Task: estimate the r2SCAN meta-GGA result for Ta2Nb (No. 139).
Answer: C13 158.1 GPa, C33 271.0 GPa, C44 55.53 GPa, νH 0.369, longitudinal sound velocity vl (polycrystalline) 4.392 km/s and S-wave velocity of the polycrystalline material 2.003 km/s

Q: What does HSE06 hybrid DFT give for HfLu2Au (No. 123)?
A: The C13 is 55.37 GPa, the C33 is 121.1 GPa, the C44 is 43.93 GPa, the νH is 0.282, the longitudinal sound velocity vl (polycrystalline) is 3.211 km/s and the S-wave velocity of the polycrystalline material is 1.770 km/s.

Q: What does DFT (PBEsol) give for Cd2MgSeTe2 (No. 156)?
A: The C13 is 29.52 GPa, the C33 is 68.04 GPa, the C44 is 11.89 GPa, the νH is 0.354, the longitudinal sound velocity vl (polycrystalline) is 3.445 km/s and the S-wave velocity of the polycrystalline material is 1.637 km/s.

Q: What does DFT (PBEsol) give for NaLi2YP2 (No. 164)?
A: The C13 is 22.94 GPa, the C33 is 54.72 GPa, the C44 is 54.49 GPa, the νH is 0.133, the longitudinal sound velocity vl (polycrystalline) is 6.060 km/s and the S-wave velocity of the polycrystalline material is 3.944 km/s.

Task: estimate the HSEsol result for LaAgSeS (P3m1).
Answer: C13 38.69 GPa, C33 85.69 GPa, C44 6.06 GPa and νH 0.377

Task: estimate the DFT (PBEsol) result for MoIr2Cu (No. 123).
Answer: C13 227.9 GPa, C33 360.2 GPa, C44 168.1 GPa, unscreened plasma energy averaged over polarisation directions 7.366 eV, Drude plasma frequency for light polarized in the basal plane 7.807 eV and c-axis Drude plasma frequency 6.393 eV

Task: estimate the HSE06 hybrid DFT result for InGa4AlP6 (P3m1).
Answer: C13 41.04 GPa, C33 175.1 GPa, C44 44.92 GPa, νH 0.247, Vickers hardness (empirical model) 7.704 GPa and longitudinal sound velocity vl (polycrystalline) 6.207 km/s

Q: What does DFT (PBEsol) give for NbCuIn2 (P4/mmm)?
A: The C13 is 95.74 GPa, the C33 is 201.2 GPa, the C44 is 77.13 GPa, the unscreened plasma energy averaged over polarisation directions is 4.284 eV, the Drude plasma frequency for light polarized in the basal plane is 4.220 eV and the c-axis Drude plasma frequency is 4.407 eV.

Task: estimate the DFT-LDA result for ScAuO2 (R-3m).
Answer: C13 131.9 GPa, C33 423.5 GPa, C44 19.41 GPa and νH 0.372

Task: estimate the DFT (PBEsol) result for Ag2TeI4 (No. 87).
Answer: C13 7.21 GPa, C33 25.58 GPa, C44 6.27 GPa, νH 0.243, longitudinal sound velocity vl (polycrystalline) 1.911 km/s and S-wave velocity of the polycrystalline material 1.114 km/s

Task: estimate the DFT (PBEsol) result for Hf2N (dihafnium nitride) (No. 166).
Answer: C13 107.0 GPa, C33 322.3 GPa, C44 18.78 GPa, νH 0.392, longitudinal sound velocity vl (polycrystalline) 4.182 km/s and S-wave velocity of the polycrystalline material 1.760 km/s

Q: What does DFT-LDA give for Sr3AsClBr2 (No. 123)?
A: The C13 is 8.88 GPa, the C33 is 92.94 GPa, the C44 is 14.11 GPa, the νH is 0.250, the longitudinal sound velocity vl (polycrystalline) is 4.138 km/s and the S-wave velocity of the polycrystalline material is 2.389 km/s.

Q: What does HSE06 hybrid DFT give for NbRh2Cu (P4/mmm)?
A: The C13 is 201.0 GPa, the C33 is 360.0 GPa, the C44 is 131.0 GPa, the νH is 0.303, the longitudinal sound velocity vl (polycrystalline) is 5.987 km/s and the S-wave velocity of the polycrystalline material is 3.183 km/s.

In the lab, MgSiO3 (orthorhombic) shows a Poisson's ratio of 0.216 (single crystal, 298 K, Hill average from single-crystal elastic constants, Brillouin scattering). In the lab, MgSiO3 (perovskite, Pnma) shows a longitudinal speed of sound of 11.1 km/s (298 K) and a transverse speed of sound of 6.69 km/s (298 K, isotropic average).
Q: What does r2SCAN meta-GGA give for MgSiO3 (magnesium metasilicate) (No. 155)?
A: The C13 is 110.1 GPa, the C33 is 496.0 GPa, the C44 is 138.4 GPa, the νH is 0.246, the longitudinal sound velocity vl (polycrystalline) is 10.38 km/s and the S-wave velocity of the polycrystalline material is 6.024 km/s.

Q: What does DFT (PBEsol) give for BaYTe2F (No. 123)?
A: The C13 is 12.33 GPa, the C33 is 137.5 GPa, the C44 is 15.04 GPa, the νH is 0.273, the longitudinal sound velocity vl (polycrystalline) is 3.991 km/s and the S-wave velocity of the polycrystalline material is 2.230 km/s.

Task: estimate the HSE06 hybrid DFT result for YScCd (No. 107).
Answer: C13 45.95 GPa, C33 81.90 GPa, C44 52.88 GPa, νH 0.235, longitudinal sound velocity vl (polycrystalline) 4.496 km/s and S-wave velocity of the polycrystalline material 2.646 km/s

Task: estimate the r2SCAN meta-GGA result for CsScO2 (P63/mmc).
Answer: C13 34.38 GPa, C33 200.6 GPa, C44 30.28 GPa, νH 0.273, longitudinal sound velocity vl (polycrystalline) 5.719 km/s and S-wave velocity of the polycrystalline material 3.195 km/s

Q: What does HSE06 hybrid DFT give for TiMo2Cr (No. 123)?
A: The C13 is 148.3 GPa, the C33 is 324.6 GPa, the C44 is 84.81 GPa, the νH is 0.325, the longitudinal sound velocity vl (polycrystalline) is 6.426 km/s and the S-wave velocity of the polycrystalline material is 3.271 km/s.

Task: estimate the DFT (PBEsol) result for Mn3Pb (No. 194).
Answer: C13 97.18 GPa, C33 270.5 GPa, C44 60.93 GPa, max. atomic spin moment ms 1.605 μB, νH 0.309 and longitudinal sound velocity vl (polycrystalline) 4.376 km/s

Q: What does DFT (PBEsol) give for CsScSe2 (No. 166)?
A: The C13 is 25.46 GPa, the C33 is 91.25 GPa, the C44 is 27.55 GPa, the νH is 0.249, the longitudinal sound velocity vl (polycrystalline) is 3.936 km/s and the S-wave velocity of the polycrystalline material is 2.276 km/s.

Q: What does DFT-LDA give for CaNbNO2 (P4mm)?
A: The C13 is 98.56 GPa, the C33 is 96.34 GPa, the C44 is 47.05 GPa, the νH is 0.306, the longitudinal sound velocity vl (polycrystalline) is 6.291 km/s and the S-wave velocity of the polycrystalline material is 3.325 km/s.

Task: estimate the r2SCAN meta-GGA result for ZnHfO3 (R3c).
Answer: C13 120.7 GPa, C33 260.8 GPa, C44 82.78 GPa, νH 0.303, longitudinal sound velocity vl (polycrystalline) 5.925 km/s and S-wave velocity of the polycrystalline material 3.148 km/s

Q: What does HSE06 hybrid DFT give for HfIn2Tl (I-4m2)?
A: The C13 is 47.25 GPa, the C33 is 129.2 GPa, the C44 is 40.25 GPa, the νH is 0.274, the longitudinal sound velocity vl (polycrystalline) is 3.470 km/s and the S-wave velocity of the polycrystalline material is 1.936 km/s.

Task: estimate the DFT (PBEsol) result for SrIr2Zn (R-3m).
Answer: C13 10.74 GPa, C33 137.9 GPa, C44 7.29 GPa, Drude plasma frequency for light polarized in the basal plane 2.969 eV, c-axis Drude plasma frequency 1.101 eV and ⟨ρλ⟩ (orientational average) 22.02 10⁻¹⁶ Ω m²